Q: What does B2GP-PLYP-D3(BJ)//ωB97X-D3(BJ) give for GeHBr → GeH + Br (gas phase) (remark: not checked against measurements)?
A: The bond dissociation energy at 0 K is 3.45 eV.

Q: What does optB88-vdW//rev-vdW-DF2 give for MoO(NH)Cl2* dissociation to MoONCl2* and H* on the Mo/N termination of β-Mo2N(001) (remark: this method puts whole depositions too far uphill)?
A: The reaction energy (each species adsorbed separately) is 0.13 eV.

Task: estimate the transition-state theory on r2SCAN-D4//PBE0-D3(BJ) result for the gas-phase reaction SbH2(OMe) → SbH + MeOH (remark: not checked against measurements; the products need a change of spin).
Answer: log10 of the high-pressure rate constant in s⁻¹ (200 °C) -6.9, log10 of the high-pressure rate constant in s⁻¹ (300 °C) -3.4 and log10 of the high-pressure rate constant in s⁻¹ (400 °C) -0.8

Task: estimate the r²SCAN result for a Ga atom (bonded to 4 O; to 5 O without the defect; 3.88 Å from the defect) at interstitial H (charge -1; as H on metal; nearest metals Zn at 1.7 Å, Zn at 1.8 Å, In at 2.2 Å, Zn at 2.5 Å and In at 3.2 Å) in a-InGaZnO4 (remark: not checked against measurements; a learned potential made the glass; usually not the lowest form at this charge; without the cell's charged background, about 0.2 eV higher per unit of positive charge; with the core hole its sign may differ).
Answer: initial-state Ga 1s binding-energy shift (relative to its element's mean in the defect-free film) -0.04 eV and initial-state Ga 1s binding-energy shift (relative to the same atom without the defect) -0.14 eV

Q: What does B2GP-PLYP-D3(BJ)//ωB97X-D3(BJ) give for I atom elimination from TiClI upon gas-phase electron capture to leave the TiCl⁻ anion (remark: not checked against measurements)?
A: The thermochemical threshold energy at 0 K is 2.57 eV.

Q: What does a collision-limit estimate on r2SCAN-D4//PBE0-D3(BJ) give for the gas-phase reaction TiH3 → TiH2 + H (remark: not checked against measurements)?
A: The log10 of an upper bound on the high-pressure rate constant in s⁻¹ (200 °C) is -11.1, the log10 of an upper bound on the high-pressure rate constant in s⁻¹ (300 °C) is -6.3 and the log10 of an upper bound on the high-pressure rate constant in s⁻¹ (400 °C) is -2.9.

Q: What does r2SCAN+rVV10 give for a free-standing Hf0.5Zr0.5O2 slab (parent phase: polar orthorhombic Pca21, orientation: (101), cation layers: 8) (Ps along c, interleaved Hf and Zr atomic layers, nothing adsorbed) (remark: not checked against measurements)?
A: The mean bond length in cation layer 1 (counted from the polarization's positive face) is 2.064 Å, the mean bond length in cation layer 2 (counted from the polarization's positive face) is 2.128 Å, the mean bond length in cation layer 3 (counted from the polarization's positive face) is 2.136 Å, the mean bond length in cation layer 4 (counted from the polarization's positive face) is 2.126 Å, the mean bond length in cation layer 5 (counted from the polarization's positive face) is 2.126 Å and the mean bond length in cation layer 6 (counted from the polarization's positive face) is 2.133 Å.

Task: estimate the harmonic transition-state theory on optB88-vdW//rev-vdW-DF2 result for the reaction acac* → CH3C(O)CHC(CH2)O* + H* on Mo(111) (acac: acetylacetonate) (remark: the same calculation in rev-vdW-DF2 missed its lab check on barriers).
Answer: log10 of the forward rate constant in s⁻¹ (200 °C) 9.4, log10 of the forward rate constant in s⁻¹ (300 °C) 10.0, log10 of the forward rate constant in s⁻¹ (400 °C) 10.3 and log10 of the backward rate constant in s⁻¹ (300 °C, per site at unit coverages) 5.5

Task: estimate the rev-vdW-DF2//r2SCAN+rVV10 result for HfCl4 adsorbed on Si(100)-(2×1) with Cl-Si-Si-Cl surface dimers (one Cl per dimer atom) (1.18 nm² surface unit cell) (remark: not checked against measurements).
Answer: molecular adsorption energy (negative if bound) -0.29 eV

Task: estimate the DLPNO-CCSD(T)/CBS//B3LYP-D4 plus ωB97M-V/SMD solvation result for AcOOH-mediated oxidation of the silicon model compound Si(SiH3)F2–SiH3 at its Si–Si bond in water (explicit solvation by 3 extra waters, 1 molar etchant, oxidation in more than one elementary step) (remark: this method missed its lab check; the change with temperature is unreliable).
Answer: log10 of the Eyring rate per bond in s⁻¹ (80 °C, 1 mol/L of etchant) 2.4

Q: What does r2SCAN+rVV10 give for a Si dangling bond (backed by three Si, a centre of the Pb family) near the interface of interface between SiO2 and Si(110) (0.9 Å into the Si from interface 1, total charge 0, reaction: Si• + H2O → Si-OH + H) (remark: one path at one site in one model; the bonds that change differ from those named; the released atom ends up bonded, not free; not checked against measurements)?
A: The energy of the transition state relative to the neutral dangling bond alone and H2O in the gas is 0.48 eV and the energy of the final state relative to the neutral dangling bond alone and H2O in the gas is -0.48 eV.

Task: estimate the LDA on r2SCAN+rVV10 geometries result for a metal–ferroelectric–metal stack (P4mm KNbO3 (001) film, RuAl (001) electrodes with Ru termination, short-circuited) (KO-terminated film of 17 cation planes, RuAl electrodes (CsCl structure) coherently strained to the film, sharp interfaces, monodomain) (remark: the same calculation in r2SCAN+rVV10 missed its lab check; the electrode is strained by up to 5.8%; sensitive to the k-mesh; carriers spilled into the film in r2SCAN+rVV10, so barriers and fields reflect a pinned band edge, not the interface; includes any change in the interface's bonding).
Answer: change in the electron barrier on polarization switching (pointing away from the electrode minus toward it) 0.37 eV

Q: What does optB88-vdW//rev-vdW-DF2 give for CH3O adsorbed on Ir(211) (1.09 nm² surface supercell)?
A: The mean formation energy per adsorbate (0.9 per nm², against CH4(g), H2O(g) and H2(g)) is 0.18 eV, the mean formation energy per adsorbate (1.8 per nm², against CH4(g), H2O(g) and H2(g)) is 0.21 eV, the mean formation energy per adsorbate (3.7 per nm², against CH4(g), H2O(g) and H2(g)) is 0.37 eV, the mean formation energy per adsorbate (5.5 per nm², against CH4(g), H2O(g) and H2(g)) is 0.58 eV, the mean formation energy per adsorbate (7.3 per nm², against CH4(g), H2O(g) and H2(g)) is 0.70 eV and the mean formation energy per adsorbate (8.2 per nm², against CH4(g), H2O(g) and H2(g)) is 0.74 eV.

Task: estimate the RPBE//r2SCAN+rVV10 result for the reaction Ge2H5* → GeH* + GeH4(g) (elimination from an adsorbed fragment; the group's GeH3 leaves with one of its own H atoms) at two bonded surface atoms (Ge-Ge2H5 and Ge-H) on H-terminated Si(110) except at the reaction site (surface cell area 1.25 nm²) (remark: not checked against measurements; the products lie above the transition state; the saddle covers only part of the step).
Answer: activation barrier 1.37 eV and overall barrier (largest rise from any state to a later one, desorption included) 1.37 eV

Q: What does transition-state theory on r2SCAN+rVV10 give for the reaction Si-O + H2O → Si-OH + H-O of one molecule with one Si-O bond in amorphous Si44O66 (SiOₓ, x = 1.5) (at one Si–O–Si linkage of 153°, 1.63 Å breaking bond selected for a low-energy final state, target Si bonded to 4 O, leaving O to 2 Si) (remark: not checked against measurements; the glass is a bond-switching model; may be several orders of magnitude too high; no tunnelling or back reaction)?
A: The log10 of the rate constant in s⁻¹ (once the molecule is beside the bond, 25 °C) is -11.4 and the log10 of the rate per bond in s⁻¹ (in equilibrium with the gas at 1 bar, 25 °C) is -11.4.

Task: estimate the DD-PBE0 result for N on O's site in amorphous In-Ga oxide (In:Ga = 1:1) (at an O site originally bonded to Ga at 1.83 Å, In at 2.09 Å, In at 2.10 Å) (remark: a learned potential made the glass; not checked against measurements, and a related check on crystals missed; a single hole may be bound too weakly; one site in one model).
Answer: transition level below conduction band (0/-1) 0.77 eV and transition level above valence band (0/-1) 2.68 eV